{"formula": "WGaI6", "sg": "F-43m, cubic", "xc": "DFT-r2SCAN", "volume [Å³/atom]": 43}